Relaxed structures from a DFT study of interstitial N at the C core of the basal 90° Shockley partial in SiC (P63mc)

They can include metastable forms and reference structures, such as a clean host or a free molecule. Learned potentials proposed many of the starting structures, and made any amorphous part.

The defect in the dipole's cell (C448NSi448, charge +1), relaxed in r2SCAN:
897
Lattice="19.5304 -20.1947 -1.4829 17.7455 20.1947 1.5496 0 0 12.3107" pbc="T T T"
C 7.005 -2.964 -0.061
Si 5.306 -2.258 -0.067
C 19.097 -17.971 -0.023
Si 20.891 -17.345 -0.016
C 20.979 -15.451 0.002
C 15.687 -15.426 -0.012
Si 17.46 -14.803 -0.003
Si 22.768 -14.823 0.012
C 17.498 -12.91 0.015
C 22.812 -12.919 0.031
Si 15.736 -12.28 0.014
Si 21.039 -12.286 0.026
C 10.428 -10.412 0.02
C 15.737 -10.4 0.029
C 21.053 -10.392 0.04
Si 13.965 -9.785 0.029
Si 19.274 -9.763 0.038
C 8.65 -7.942 0.007
C 13.947 -7.906 0.045
Si 10.421 -7.349 0.031
C 31.813 -5.318 0.028
Si 6.934 -4.841 -0.023
Si 28.182 -4.574 0.034
C 33.735 -2.813 -0.002
C 28.171 -2.601 -0.001
Si 31.967 -2.15 -0.021
Si 26.382 -12.306 0.053
C 26.397 -10.392 0.054
Si 24.618 -9.744 0.051
C 19.255 -7.867 0.053
C 24.617 -7.829 0.062
C 29.973 -7.825 0.051
Si 15.705 -7.272 0.053
Si 21.027 -7.232 0.06
Si 26.401 -7.176 0.064
C 10.414 -5.491 0.05
C 15.658 -5.389 0.074
C 20.975 -5.341 0.078
C 26.386 -5.255 0.077
Si 12.142 -4.816 0.071
Si 17.405 -4.736 0.076
Si 22.744 -4.693 0.088
C 12.089 -2.916 0.098
C 17.291 -2.841 0.095
C 22.628 -2.799 0.116
Si 10.322 -2.339 0.122
Si 15.499 -2.233 0.099
Si 20.804 -2.188 0.106
Si 26.229 -2.074 0.127
C 15.24 -0.347 0.102
C 20.583 -0.304 0.124
Si 13.404 0.261 0.149
Si 18.781 0.321 0.108
Si 24.051 0.371 0.186
C 25.844 -0.219 0.295
C 9.666 -0.541 0.593
C 8.183 -0.558 1.219
C 29.621 -0.194 1.301
Si 4.684 0.3 1.439
Si 31.41 0.386 1.426
Si 18.238 -17.334 1.517
C 18.325 -15.442 1.534
Si 14.83 -14.778 1.53
Si 20.105 -14.812 1.543
C 14.855 -12.895 1.549
Si 13.09 -12.274 1.549
Si 7.768 -7.342 1.541
C 7.782 -5.482 1.528
C 4.425 -2.878 1.479
C 30.999 -2.759 1.531
Si 7.861 -2.402 1.486
Si 2.697 -2.215 1.475
Si 34.666 -2.186 1.532
Si 29.21 -2.05 1.499
C 2.887 -0.318 1.452
C 34.875 -0.293 1.496
Si 36.675 0.332 1.514
C 4.905 2.19 1.471
C 31.584 2.274 1.499
Si 6.735 2.792 1.496
Si 33.357 2.881 1.516
Si 28.165 3.022 1.523
C 6.802 4.692 1.519
C 28.177 4.87 1.539
Si 29.946 5.45 1.538
C 12.204 9.775 1.548
Si 10.429 10.44 1.543
Si 15.775 10.405 1.548
C 15.799 12.307 1.53
C 21.101 12.287 1.538
Si 17.583 12.93 1.53
Si 22.872 12.892 1.541
Si 12.242 12.974 1.528
C 17.643 14.824 1.512
C 22.909 14.772 1.522
Si 14.098 15.484 1.506
Si 19.432 15.452 1.511
C 19.551 17.35 1.486
Si 17.804 17.994 1.481
C 23.646 -15.465 1.552
C 20.15 -12.914 1.561
C 25.483 -12.938 1.587
Si 18.382 -12.286 1.558
Si 23.707 -12.29 1.575
C 13.087 -10.406 1.563
C 18.39 -10.397 1.573
C 23.725 -10.387 1.586
Si 11.313 -9.805 1.561
Si 16.616 -9.771 1.572
Si 21.942 -9.754 1.583
Si 27.29 -9.743 1.596
C 11.303 -7.939 1.569
C 16.595 -7.882 1.588
C 21.931 -7.851 1.597
C 27.297 -7.817 1.6
Si 13.057 -7.301 1.582
Si 18.359 -7.248 1.594
Si 23.71 -7.209 1.603
Si 29.08 -7.169 1.589
C 13.023 -5.423 1.602
C 18.304 -5.359 1.612
C 23.67 -5.31 1.621
C 29.094 -5.235 1.575
Si 9.545 -4.899 1.594
Si 14.76 -4.76 1.61
Si 20.063 -4.716 1.62
Si 30.925 -4.66 1.564
Si 25.45 -4.644 1.626
C 9.559 -3.062 1.642
C 14.656 -2.864 1.632
C 19.943 -2.823 1.64
Si 18.138 -2.205 1.635
C 17.919 -0.319 1.64
Si 16.104 0.302 1.64
C 15.928 2.194 1.618
C 21.251 2.23 1.632
C 26.429 2.392 1.633
Si 12.288 2.772 1.628
Si 17.698 2.834 1.618
Si 22.989 2.879 1.636
C 12.229 4.67 1.591
C 17.609 4.722 1.598
C 22.92 4.763 1.604
Si 8.608 5.306 1.575
Si 14.015 5.329 1.591
Si 19.377 5.365 1.598
Si 24.663 5.434 1.592
C 8.629 7.228 1.558
C 13.988 7.234 1.572
C 19.336 7.257 1.578
C 24.642 7.305 1.575
C 29.952 7.321 1.557
Si 12.201 7.863 1.564
Si 17.556 7.877 1.572
Si 22.869 7.898 1.576
Si 28.179 7.923 1.56
C 17.549 9.769 1.554
C 22.857 9.772 1.562
Si 21.089 10.399 1.556
Si 26.398 10.386 1.565
C 25.356 -2.745 1.663
Si 12.869 -2.269 1.652
Si 23.495 -2.156 1.659
C 12.533 -0.385 1.704
C 23.225 -0.278 1.71
Si 21.428 0.339 1.666
C 10.487 2.11 1.65
Si 10.664 0.219 1.908
Si 26.625 0.546 1.877
Si 7.439 0.213 2.829
Si 28.832 0.549 2.803
C 5.585 -0.357 2.929
C 6.999 -2.985 3.029
Si 5.32 -2.255 3.008
C 32.235 -0.263 2.979
Si 2.047 0.323 2.995
Si 34.031 0.348 3.029
C 7.663 2.114 3.008
C 2.225 2.214 3.007
C 29.006 2.396 3.041
Si 4.033 2.835 3.013
Si 30.765 2.943 3.045
C 14.975 14.839 3.049
Si 16.777 15.464 3.047
C 16.893 17.362 3.026
C 19.095 -17.97 3.056
Si 20.888 -17.343 3.064
C 15.686 -15.426 3.066
C 20.977 -15.449 3.081
Si 17.459 -14.803 3.075
Si 22.766 -14.821 3.091
C 17.498 -12.91 3.093
C 22.811 -12.918 3.109
Si 15.735 -12.28 3.091
Si 21.038 -12.285 3.104
Si 26.384 -12.307 3.13
C 10.428 -10.413 3.097
C 15.737 -10.4 3.106
C 21.053 -10.391 3.118
C 26.399 -10.392 3.132
Si 13.965 -9.783 3.104
Si 19.274 -9.763 3.115
Si 24.619 -9.744 3.128
C 8.649 -7.946 3.085
C 13.946 -7.903 3.117
C 19.256 -7.867 3.13
C 24.618 -7.829 3.14
C 29.973 -7.824 3.129
Si 10.421 -7.354 3.108
Si 15.703 -7.266 3.126
Si 21.028 -7.232 3.137
Si 26.401 -7.175 3.142
C 10.415 -5.502 3.128
C 15.653 -5.38 3.144
C 31.813 -5.317 3.106
Si 6.931 -4.855 3.06
Si 12.144 -4.822 3.146
Si 28.182 -4.574 3.112
C 33.735 -2.813 3.076
C 28.171 -2.601 3.077
Si 31.966 -2.15 3.057
C 34.201 2.238 3.054
C 9.517 4.635 3.123
C 14.932 4.706 3.133
C 20.274 4.738 3.141
C 25.544 4.835 3.132
C 30.81 4.817 3.072
Si 5.916 5.345 3.056
Si 11.314 5.3 3.125
Si 16.709 5.352 3.133
Si 22.03 5.384 3.139
Si 27.299 5.468 3.088
C 11.307 7.22 3.105
C 16.669 7.25 3.114
C 21.995 7.27 3.118
C 27.294 7.329 3.097
Si 9.527 7.872 3.096
Si 14.883 7.872 3.107
Si 20.219 7.884 3.114
Si 25.519 7.916 3.11
C 9.536 9.791 3.083
C 14.881 9.77 3.09
C 20.207 9.768 3.097
C 25.511 9.778 3.104
Si 13.104 10.416 3.084
Si 18.437 10.403 3.09
Si 23.738 10.39 3.099
C 13.126 12.327 3.069
C 18.456 12.298 3.072
C 23.741 12.266 3.084
Si 14.919 12.943 3.066
Si 20.232 12.918 3.073
C 20.286 14.807 3.055
Si 22.065 15.42 3.057
C 20.976 -5.341 3.154
C 26.387 -5.255 3.155
Si 17.402 -4.733 3.151
Si 22.745 -4.693 3.165
C 12.086 -2.934 3.184
C 17.287 -2.839 3.169
C 22.629 -2.799 3.192
Si 10.319 -2.403 3.219
Si 15.493 -2.225 3.171
Si 20.805 -2.188 3.18
Si 26.229 -2.074 3.205
C 15.253 -0.339 3.184
C 20.584 -0.304 3.196
Si 13.422 0.276 3.217
Si 18.782 0.322 3.175
C 13.239 2.168 3.167
C 18.606 2.214 3.159
C 23.867 2.262 3.182
Si 9.526 2.706 3.152
Si 15.019 2.816 3.156
Si 20.359 2.853 3.164
Si 25.569 2.972 3.17
Si 24.052 0.371 3.263
C 25.844 -0.219 3.372
C 9.886 -0.569 3.545
C 8.305 -0.551 4.237
C 29.62 -0.194 4.378
Si 7.891 -2.389 4.543
C 2.923 -0.317 4.522
Si 4.747 0.297 4.493
Si 31.409 0.386 4.504
C 4.928 2.188 4.54
C 17.991 19.89 4.542
Si 18.237 -17.333 4.595
C 23.649 -15.467 4.626
C 18.324 -15.442 4.612
Si 14.83 -14.779 4.608
Si 20.104 -14.811 4.62
C 14.856 -12.896 4.627
C 20.149 -12.913 4.639
Si 13.091 -12.275 4.626
Si 18.381 -12.285 4.636
C 13.089 -10.408 4.639
Si 11.314 -9.809 4.637
Si 16.616 -9.771 4.648
C 11.306 -7.947 4.645
Si 7.768 -7.349 4.62
C 7.782 -5.491 4.609
Si 30.925 -4.66 4.642
C 4.433 -2.873 4.555
C 30.999 -2.759 4.609
Si 2.707 -2.213 4.552
Si 34.666 -2.186 4.611
Si 29.209 -2.05 4.577
C 34.873 -0.293 4.575
Si 36.672 0.333 4.595
C 31.583 2.274 4.577
Si 6.765 2.776 4.552
Si 33.356 2.881 4.593
Si 28.164 3.021 4.601
C 6.812 4.683 4.591
C 28.177 4.87 4.616
Si 8.618 5.298 4.644
Si 29.946 5.45 4.616
C 8.632 7.225 4.634
C 13.99 7.239 4.649
C 29.952 7.32 4.634
Si 12.203 7.867 4.641
Si 28.179 7.922 4.637
C 12.206 9.778 4.626
C 17.55 9.77 4.633
C 22.856 9.77 4.64
Si 10.429 10.442 4.621
Si 15.775 10.407 4.626
Si 21.088 10.397 4.634
Si 26.397 10.383 4.642
C 15.799 12.308 4.609
C 21.099 12.284 4.616
Si 17.583 12.93 4.608
Si 22.87 12.887 4.619
Si 12.242 12.975 4.606
C 17.643 14.823 4.591
C 22.906 14.763 4.602
Si 14.099 15.484 4.584
Si 19.431 15.451 4.591
C 19.548 17.348 4.569
Si 17.803 17.994 4.563
C 25.484 -12.94 4.662
Si 23.708 -12.291 4.652
C 18.39 -10.397 4.65
C 23.725 -10.387 4.663
Si 21.943 -9.754 4.66
Si 27.291 -9.743 4.673
C 16.594 -7.881 4.662
C 21.932 -7.851 4.674
C 27.297 -7.817 4.678
Si 13.06 -7.306 4.657
Si 18.359 -7.248 4.669
Si 23.71 -7.209 4.681
Si 29.08 -7.169 4.667
C 13.029 -5.431 4.677
C 18.305 -5.36 4.685
C 23.67 -5.31 4.698
C 29.094 -5.235 4.653
Si 9.546 -4.919 4.67
Si 14.764 -4.761 4.686
Si 20.064 -4.717 4.695
Si 25.45 -4.644 4.704
C 9.564 -3.086 4.732
C 14.667 -2.866 4.709
C 19.948 -2.823 4.715
C 25.356 -2.745 4.74
Si 12.885 -2.268 4.724
Si 18.145 -2.206 4.706
Si 23.495 -2.156 4.736
C 17.941 -0.319 4.711
Si 16.138 0.308 4.704
Si 21.427 0.339 4.741
C 10.512 2.09 4.724
C 15.945 2.2 4.695
C 21.249 2.23 4.709
C 26.428 2.391 4.711
Si 12.308 2.774 4.701
Si 17.708 2.839 4.695
Si 22.988 2.879 4.714
C 12.236 4.673 4.669
C 17.615 4.726 4.676
C 22.92 4.763 4.682
Si 14.022 5.334 4.667
Si 19.381 5.367 4.676
Si 24.663 5.434 4.669
C 19.339 7.259 4.656
C 24.642 7.304 4.652
Si 17.559 7.88 4.65
Si 22.868 7.897 4.654
C 12.598 -0.38 4.789
C 23.224 -0.278 4.787
Si 10.721 0.192 4.956
Si 26.624 0.546 4.955
Si 7.516 0.212 5.899
Si 28.831 0.549 5.881
C 5.636 -0.355 6
C 19.096 -17.97 6.131
Si 20.891 -17.343 6.136
C 15.686 -15.426 6.144
Si 6.938 -4.845 6.134
C 7.02 -2.966 6.099
Si 5.336 -2.248 6.08
Si 31.966 -2.15 6.135
C 32.233 -0.263 6.057
Si 2.066 0.323 6.064
Si 34.029 0.349 6.106
C 7.689 2.111 6.079
C 2.232 2.215 6.08
C 34.2 2.239 6.132
C 29.006 2.396 6.118
Si 4.043 2.832 6.081
Si 30.765 2.943 6.123
C 30.81 4.816 6.15
Si 5.92 5.341 6.126
C 13.126 12.327 6.147
Si 14.919 12.943 6.145
C 14.975 14.839 6.127
C 20.288 14.808 6.133
Si 22.068 15.423 6.134
Si 16.777 15.464 6.126
C 16.892 17.362 6.105
C 20.978 -15.45 6.156
Si 17.459 -14.803 6.153
Si 22.768 -14.823 6.165
C 17.498 -12.91 6.171
C 22.812 -12.919 6.186
Si 15.736 -12.281 6.169
Si 21.039 -12.286 6.181
Si 26.384 -12.308 6.205
C 10.429 -10.414 6.175
C 15.738 -10.401 6.183
C 21.053 -10.391 6.195
C 26.398 -10.393 6.209
Si 13.966 -9.787 6.181
Si 19.274 -9.763 6.193
Si 24.619 -9.745 6.206
C 8.649 -7.949 6.164
C 13.949 -7.909 6.192
C 19.255 -7.867 6.207
C 24.617 -7.829 6.218
C 29.973 -7.824 6.207
Si 10.425 -7.367 6.184
Si 15.705 -7.27 6.201
Si 21.027 -7.233 6.215
Si 26.401 -7.175 6.22
C 10.423 -5.518 6.201
C 15.66 -5.386 6.217
C 20.976 -5.341 6.231
C 26.386 -5.255 6.233
C 31.813 -5.318 6.184
Si 12.152 -4.835 6.218
Si 17.409 -4.736 6.226
Si 22.745 -4.693 6.242
Si 28.181 -4.574 6.19
C 17.303 -2.843 6.243
C 33.733 -2.813 6.154
C 28.171 -2.601 6.155
Si 15.518 -2.229 6.239
C 15.318 -0.34 6.248
C 13.263 2.171 6.242
C 18.607 2.214 6.24
Si 9.548 2.705 6.213
Si 15.035 2.824 6.232
Si 20.36 2.853 6.243
Si 25.569 2.972 6.247
C 9.527 4.633 6.196
C 14.939 4.712 6.211
C 20.275 4.739 6.22
C 25.544 4.834 6.21
Si 11.319 5.304 6.199
Si 16.714 5.356 6.21
Si 22.031 5.384 6.217
Si 27.299 5.467 6.166
C 11.308 7.223 6.182
C 16.671 7.252 6.192
C 21.995 7.27 6.196
C 27.294 7.329 6.175
Si 9.528 7.873 6.171
Si 14.885 7.874 6.185
Si 20.219 7.885 6.193
Si 25.519 7.915 6.188
C 9.536 9.792 6.16
C 14.881 9.772 6.168
C 20.207 9.769 6.176
C 25.511 9.777 6.182
Si 13.104 10.417 6.163
Si 18.437 10.403 6.169
Si 23.737 10.388 6.177
C 18.457 12.299 6.151
C 23.74 12.263 6.162
Si 20.233 12.918 6.151
C 12.105 -2.948 6.254
C 22.63 -2.799 6.27
Si 10.345 -2.415 6.286
Si 20.807 -2.189 6.257
Si 26.229 -2.074 6.282
C 20.589 -0.305 6.274
Si 13.522 0.282 6.252
Si 18.79 0.322 6.253
Si 24.05 0.371 6.341
C 23.866 2.262 6.26
C 25.842 -0.219 6.45
C 9.954 -0.575 6.617
C 8.375 -0.54 7.347
C 29.62 -0.194 7.456
C 4.444 -2.868 7.629
Si 7.91 -2.374 7.618
Si 2.714 -2.212 7.626
C 2.935 -0.316 7.593
Si 4.766 0.298 7.559
Si 31.408 0.386 7.582
C 4.931 2.188 7.61
Si 6.764 2.778 7.615
C 19.553 17.35 7.645
Si 17.807 17.995 7.64
C 18.002 19.891 7.615
Si 18.239 -17.333 7.671
C 23.651 -15.468 7.701
C 18.325 -15.442 7.689
Si 14.83 -14.779 7.685
Si 20.105 -14.812 7.697
C 14.856 -12.896 7.705
C 20.15 -12.914 7.716
C 25.485 -12.942 7.738
Si 13.091 -12.275 7.704
Si 18.382 -12.286 7.713
Si 23.709 -12.292 7.729
C 13.089 -10.407 7.718
C 18.391 -10.397 7.728
C 23.725 -10.388 7.741
Si 11.314 -9.809 7.718
Si 16.617 -9.773 7.725
Si 21.943 -9.755 7.738
C 11.306 -7.945 7.727
C 16.595 -7.884 7.739
Si 7.764 -7.349 7.698
Si 13.064 -7.316 7.733
Si 18.36 -7.25 7.747
Si 29.08 -7.169 7.744
C 7.779 -5.489 7.687
C 13.04 -5.445 7.747
C 29.094 -5.236 7.731
Si 9.545 -4.945 7.734
Si 30.924 -4.66 7.719
C 30.998 -2.759 7.687
Si 34.666 -2.186 7.687
Si 29.209 -2.05 7.654
C 34.874 -0.292 7.65
Si 36.674 0.333 7.667
C 31.583 2.275 7.655
Si 33.356 2.881 7.671
Si 28.164 3.021 7.678
C 6.813 4.683 7.661
C 12.242 4.682 7.744
C 28.177 4.87 7.694
Si 8.617 5.3 7.712
Si 14.026 5.338 7.744
Si 24.663 5.433 7.748
Si 29.946 5.45 7.693
C 8.632 7.226 7.708
C 13.992 7.24 7.726
C 19.338 7.259 7.735
C 24.642 7.304 7.731
C 29.953 7.32 7.712
Si 12.203 7.865 7.72
Si 17.558 7.88 7.73
Si 22.868 7.897 7.732
Si 28.179 7.921 7.715
C 12.205 9.777 7.704
C 17.55 9.77 7.712
C 22.856 9.769 7.718
Si 10.429 10.441 7.698
Si 15.775 10.406 7.706
Si 21.089 10.399 7.712
Si 26.397 10.381 7.721
C 15.799 12.307 7.687
C 21.101 12.286 7.694
Si 17.584 12.931 7.686
Si 22.872 12.891 7.696
Si 12.242 12.975 7.684
C 17.644 14.824 7.669
C 22.912 14.77 7.679
Si 14.098 15.484 7.662
Si 19.434 15.452 7.668
Si 27.291 -9.744 7.751
C 21.931 -7.851 7.752
C 27.297 -7.817 7.756
Si 23.71 -7.209 7.759
C 18.307 -5.362 7.764
C 23.67 -5.31 7.776
Si 14.777 -4.774 7.759
Si 20.066 -4.718 7.773
Si 25.449 -4.644 7.782
C 9.562 -3.12 7.772
C 14.698 -2.88 7.778
C 19.952 -2.825 7.794
C 25.355 -2.745 7.818
Si 12.931 -2.294 7.779
Si 18.152 -2.208 7.784
Si 23.494 -2.156 7.815
C 12.747 -0.396 7.795
C 17.953 -0.322 7.793
Si 16.159 0.305 7.785
Si 21.426 0.338 7.822
C 10.541 2.102 7.797
C 15.942 2.197 7.78
C 21.249 2.229 7.788
C 26.428 2.391 7.789
Si 12.33 2.793 7.773
Si 17.708 2.838 7.777
Si 22.988 2.878 7.792
C 17.614 4.725 7.756
C 22.92 4.763 7.76
Si 19.38 5.366 7.755
C 23.223 -0.278 7.866
Si 10.961 0.238 7.883
Si 26.623 0.546 8.032
Si 7.515 0.236 9.011
Si 28.831 0.549 8.959
C 5.634 -0.35 9.08
C 32.235 -0.263 9.134
Si 2.059 0.323 9.13
C 7.67 2.128 9.148
C 19.097 -17.971 9.208
Si 20.892 -17.345 9.213
C 20.979 -15.451 9.234
C 15.687 -15.426 9.222
Si 17.46 -14.803 9.23
Si 22.769 -14.824 9.243
C 17.499 -12.91 9.248
Si 15.736 -12.28 9.247
C 8.65 -7.945 9.241
Si 6.948 -4.825 9.217
C 7.039 -2.928 9.184
C 33.734 -2.813 9.231
C 28.171 -2.601 9.233
Si 5.338 -2.241 9.157
Si 31.966 -2.15 9.212
Si 34.031 0.348 9.183
C 2.232 2.214 9.154
C 34.201 2.238 9.209
C 29.006 2.396 9.196
Si 4.043 2.831 9.153
Si 30.765 2.943 9.201
C 30.81 4.817 9.228
Si 5.921 5.339 9.201
Si 27.299 5.468 9.244
Si 9.528 7.869 9.248
C 9.536 9.789 9.238
C 14.88 9.767 9.248
Si 13.104 10.415 9.241
Si 18.438 10.404 9.248
C 13.126 12.327 9.225
C 18.459 12.3 9.229
C 23.74 12.264 9.24
Si 14.919 12.943 9.223
Si 20.235 12.921 9.229
C 14.975 14.839 9.204
C 20.293 14.811 9.211
Si 22.073 15.429 9.21
Si 16.777 15.464 9.203
C 16.892 17.362 9.181
C 22.813 -12.92 9.263
Si 21.039 -12.287 9.259
Si 26.383 -12.308 9.283
C 10.429 -10.413 9.254
C 15.738 -10.401 9.262
C 21.053 -10.392 9.273
C 26.398 -10.394 9.287
Si 13.966 -9.786 9.261
Si 19.274 -9.764 9.271
Si 24.618 -9.745 9.283
C 13.947 -7.907 9.276
C 19.255 -7.867 9.286
C 24.617 -7.83 9.295
C 29.973 -7.826 9.284
Si 10.423 -7.359 9.268
Si 15.707 -7.275 9.28
Si 21.027 -7.233 9.293
Si 26.401 -7.176 9.298
C 10.421 -5.501 9.286
C 15.663 -5.394 9.296
C 20.975 -5.341 9.311
C 26.386 -5.255 9.31
C 31.813 -5.318 9.261
Si 12.17 -4.865 9.287
Si 17.412 -4.74 9.306
Si 22.745 -4.693 9.321
Si 28.181 -4.574 9.268
C 12.146 -2.99 9.31
C 17.308 -2.846 9.323
C 22.629 -2.8 9.349
Si 10.36 -2.541 9.303
Si 15.527 -2.24 9.319
Si 20.805 -2.189 9.339
C 15.332 -0.349 9.333
Si 13.557 0.279 9.309
Si 18.785 0.32 9.341
C 13.241 2.154 9.323
C 18.606 2.212 9.321
C 23.866 2.261 9.338
Si 9.51 2.717 9.274
Si 15.025 2.819 9.318
Si 20.36 2.852 9.323
Si 25.569 2.972 9.325
C 9.516 4.637 9.262
C 14.93 4.704 9.29
C 20.274 4.738 9.298
C 25.544 4.834 9.288
Si 11.311 5.294 9.276
Si 16.709 5.352 9.29
Si 22.03 5.384 9.295
C 11.307 7.215 9.26
C 16.668 7.249 9.271
C 21.995 7.27 9.275
C 27.294 7.329 9.253
Si 14.881 7.868 9.266
Si 20.219 7.885 9.271
Si 25.519 7.915 9.266
C 20.208 9.77 9.254
C 25.511 9.777 9.261
Si 23.737 10.389 9.255
Si 26.228 -2.074 9.36
C 10.656 -0.706 9.445
C 20.586 -0.306 9.357
Si 24.05 0.371 9.42
C 25.842 -0.219 9.528
C 29.621 -0.194 10.534
C 8.156 -0.422 10.616
Si 4.72 0.299 10.631
Si 18.239 -17.334 10.749
C 4.435 -2.868 10.701
Si 7.895 -2.325 10.729
Si 2.705 -2.213 10.699
Si 29.21 -2.05 10.732
N 11.293 -0.675 10.667
C 2.909 -0.317 10.662
C 34.875 -0.293 10.727
Si 36.675 0.333 10.743
Si 31.409 0.386 10.659
C 4.921 2.187 10.689
C 31.584 2.275 10.732
Si 6.751 2.78 10.704
Si 33.357 2.881 10.749
C 6.809 4.683 10.743
C 17.644 14.824 10.745
Si 14.098 15.484 10.739
Si 19.433 15.452 10.743
C 19.552 17.35 10.717
Si 17.806 17.995 10.713
C 17.999 19.891 10.687
C 23.649 -15.468 10.781
C 18.325 -15.443 10.767
Si 14.831 -14.779 10.763
Si 20.106 -14.813 10.775
C 14.856 -12.896 10.782
C 20.15 -12.914 10.794
C 25.484 -12.94 10.817
Si 13.09 -12.274 10.782
Si 18.382 -12.286 10.791
Si 23.708 -12.291 10.807
C 13.088 -10.407 10.797
C 18.391 -10.397 10.806
C 23.725 -10.388 10.818
Si 11.314 -9.807 10.796
Si 16.617 -9.772 10.805
Si 21.942 -9.755 10.816
Si 27.29 -9.744 10.828
C 11.305 -7.942 10.806
C 16.594 -7.883 10.821
C 21.931 -7.851 10.83
C 27.297 -7.818 10.833
Si 7.771 -7.34 10.774
Si 13.061 -7.31 10.819
Si 18.359 -7.25 10.827
Si 23.71 -7.209 10.837
Si 29.08 -7.17 10.822
C 7.788 -5.475 10.763
C 13.034 -5.433 10.842
C 18.305 -5.361 10.845
C 29.094 -5.236 10.809
Si 9.546 -4.896 10.829
Si 14.783 -4.789 10.841
Si 30.925 -4.66 10.797
C 30.999 -2.759 10.764
Si 34.666 -2.186 10.764
C 12.726 -0.434 10.835
Si 28.165 3.022 10.756
C 12.203 4.626 10.822
C 17.611 4.722 10.833
C 22.92 4.763 10.838
C 28.177 4.87 10.772
Si 8.612 5.299 10.791
Si 14.002 5.309 10.824
Si 19.378 5.365 10.832
Si 24.663 5.434 10.825
Si 29.946 5.45 10.771
C 8.631 7.223 10.786
C 13.98 7.222 10.804
C 19.337 7.258 10.812
C 24.642 7.305 10.809
C 29.953 7.32 10.79
Si 12.199 7.862 10.797
Si 17.556 7.878 10.807
Si 22.868 7.897 10.811
Si 28.179 7.922 10.793
C 12.204 9.774 10.781
C 17.549 9.769 10.789
C 22.857 9.771 10.797
Si 10.429 10.439 10.776
Si 15.775 10.405 10.782
Si 21.09 10.401 10.79
Si 26.397 10.383 10.799
C 15.8 12.307 10.764
C 21.104 12.29 10.772
Si 17.584 12.931 10.763
Si 22.876 12.897 10.774
Si 12.242 12.974 10.761
C 22.921 14.781 10.756
C 23.67 -5.31 10.854
Si 20.064 -4.718 10.853
Si 25.449 -4.644 10.86
C 9.568 -3.035 10.865
C 14.712 -2.904 10.859
C 19.946 -2.824 10.875
C 25.356 -2.745 10.896
Si 12.946 -2.364 10.867
Si 18.144 -2.208 10.869
Si 23.494 -2.156 10.893
C 17.935 -0.322 10.882
C 23.223 -0.278 10.945
Si 16.13 0.303 10.883
Si 21.426 0.338 10.902
C 10.353 2.066 10.877
C 15.936 2.193 10.859
C 21.25 2.229 10.867
C 26.429 2.392 10.867
Si 12.249 2.7 10.856
Si 17.703 2.835 10.855
Si 22.988 2.878 10.87
Si 26.624 0.546 11.11
Si 9.832 0.265 11.219
Si 28.832 0.549 12.037
C 5.49 -0.356 12.189
C 32.235 -0.263 12.212
Si 7.259 0.234 12.158
Si 2.053 0.321 12.215
C 2.229 2.212 12.234
Si 4.037 2.831 12.238
Si 34.032 0.348 12.261
C 7.614 2.12 12.269
C 34.202 2.238 12.286
C 29.006 2.396 12.274
Si 30.765 2.943 12.278
C 30.81 4.817 12.305
Si 5.918 5.342 12.284
Si 27.299 5.468 12.321
C 11.305 7.213 12.336
C 16.665 7.245 12.347
C 27.294 7.329 12.331
Si 9.526 7.868 12.327
Si 14.879 7.866 12.34
Si 20.219 7.885 12.348
Si 25.519 7.916 12.344
C 9.536 9.788 12.316
C 14.879 9.766 12.322
C 20.207 9.77 12.33
C 25.512 9.779 12.338
Si 13.103 10.415 12.317
Si 18.438 10.403 12.324
Si 23.739 10.392 12.332
C 13.126 12.326 12.302
C 18.458 12.299 12.305
C 23.744 12.27 12.317
Si 14.919 12.943 12.299
Si 20.235 12.921 12.306
C 14.975 14.839 12.282
C 20.29 14.81 12.287
Si 22.069 15.428 12.286
Si 16.777 15.464 12.28
C 16.893 17.362 12.257
C 13.212 2.144 12.399
C 18.606 2.212 12.397
C 23.867 2.262 12.415
Si 9.477 2.742 12.406
Si 15.005 2.806 12.387
Si 20.359 2.852 12.4
Si 25.57 2.972 12.403
C 9.502 4.647 12.359
C 14.922 4.696 12.366
C 20.274 4.738 12.375
C 25.544 4.835 12.365
Si 11.307 5.291 12.357
Si 16.703 5.347 12.365
Si 22.03 5.384 12.373
C 21.994 7.27 12.352
C 17.995 19.89 13.767
